Task: estimate the ωB97M-V/C-PCM//B3LYP-D4 result for the aqueous-phase attack of the OH⁻ ion that cleaves the Si–N bond of SiF3-NHSi(OH)3 (a cluster representing silicon nitride) (plus 3 explicit H2O, etchant conc. 1 M, proceeding associatively) (remark: this method missed its lab check).
Answer: ΔGRC relative to isolated reactants (T = 25 °C) -25.9 kJ/mol, ΔG at 25 °C from the separated reactants to the first transition state (Si–O bond formation with hydrogen transfer) -10.0 kJ/mol, Gibbs free energy of the first intermediate (adduct) relative to the separated reactants at 25 °C -86.2 kJ/mol, relative free energy of TS2 at 25 °C (Si-O bond formation, separated reactants taken as zero) -32.7 kJ/mol, second-intermediate free energy referenced to the free reactants (adduct, 25 °C) -33.7 kJ/mol and Gibbs energy ΔG of transition state 3 (involving 2 hydrogen transfers) at 25 °C referenced to the reactants at infinite separation -21.2 kJ/mol

Q: What does transition-state theory on HSE06-D3(BJ)//r2SCAN+rVV10 give for the reaction O-H* + RuCp2 → O-Ru(C5H5)* + CpH (RuCp2 = bis(cyclopentadienyl)ruthenium) on β-Si3N4(0001) with 6.0 × 10¹⁴ cm⁻² OH and 6.0 × 10¹⁴ cm⁻² NH (1.50 nm² supercell, gas pressure 10 Pa) (remark: not checked against measurements; the slab has a lower form)?
A: The activation energy from the local Arrhenius slope for gaseous product desorption at 250 °C is 1.33 eV and the lg(k_des/s⁻¹) for gaseous product desorption, T = 250 °C is 6.2.

Task: estimate the r2SCAN on r2SCAN+rVV10 geometries result for a Mg atom (bonded to 2 C, and to 4 O of the surface) of intact adsorbed MgCp2 on a-Al2O3 with OH coverage of 7.2 nm⁻² (areal coverage of 0.90 per square nanometer) (remark: one small patch, and a learned potential made the glass; the surface is metastable, as it has a lower form; partly dissociated, with a bond stretched by over 18%; a bond of the surface opens).
Answer: ground-state partial charge on Mg from Bader analysis 1.69 e, final-state Bader charge of Mg, including the core-hole charge 2.14 e and adsorbate Bader electron gain in the core-hole state (overstates charge transfer) 0.20

Q: What does r2SCAN+rVV10//rev-vdW-DF2 give for AlH2(acac) adsorbed on Al-terminated RuAl(100) (acac: acetylacetonate) (remark: the same calculation in rev-vdW-DF2 missed its lab check)?
A: The ΔE_ads (negative for stable adsorption) is -3.06 eV and the formation energy w.r.t. Al(s) + CH4(g) + H2O(g) + H2(g) is 1.87 eV.

Task: estimate the r2SCAN on r2SCAN+rVV10 geometries result for a surface W atom (bonded to 10 W, and to Cl of the adsorbate; level with the adsorbate-free surface's top heavy atom; one of 7 alike) beside the adsorbed product of the step MoOCl4 → MoOCl3* + Cl* on bare (110)-oriented tungsten surface (areal coverage of 0.88 per square nanometer) (remark: not fully relaxed in its magnetic state; the product may have lower forms).
Answer: ground-state partial charge on W from Bader analysis 0.13 e, final-state Bader charge of W, including the core-hole charge -0.42 e and range (max − min) of W 4f7/2 shifts over like atoms in the initial-state approximation 0.30 eV

Task: estimate the PBE0-D3(BJ)//ωB97X-D3(BJ) result for the gas-phase dissociative ionization e⁻ + Sr(allyl)2 → Sr(allyl) + allyl⁺ + 2 e⁻ (remark: not checked against measurements).
Answer: reaction threshold energy from thermochemistry at 0 K 10.50 eV

Task: estimate the transition-state theory on HSE06-D3(BJ)//r2SCAN+rVV10 with a CCSD(T) cluster correction result for the etch step (*O)2Si(OH)2 + HCOOH(g) → (*O)Si(OCHO)(OH)2 + *OH (HCOOH breaking the Si-O back bond) on α-quartz SiO2(0001) with a geminal silanol density of 9.7 nm⁻² (1.44 nm² supercell) (remark: r2SCAN+rVV10 missed its lab check on barriers).
Answer: log10 of the forward rate per vacant site (s⁻¹) from the gas at a reactant partial pressure of 1 Torr and 25 °C -29.8, log10 of the forward rate per vacant site (s⁻¹) from the gas at a reactant partial pressure of 1 Torr and 250 °C -17.0, log10 of the forward rate per vacant site (s⁻¹) from the gas at a reactant partial pressure of 1 Torr and 600 °C -10.0, log10 of the elementary-step rate constant in s⁻¹ from the adsorbed state at T = 25 °C -27.1, log10 of the elementary-step rate constant in s⁻¹ from the adsorbed state at T = 250 °C -10.6 and log10 of the elementary-step rate constant in s⁻¹ from the adsorbed state at T = 600 °C -1.8

Q: What does DLPNO-CCSD(T)/CBS//B3LYP-D4 plus ωB97M-V/SMD solvation give for the aqueous-phase reaction between HCl and Ge(OH)3(SGeH3) forming GeCl(OH)3 and SH(GeH3) (purely implicit solvation in pure water, undissociated molecules at 1 M) (remark: checked against only a few measurements)?
A: The ΔrG(25 °C) is -21.6 kJ/mol.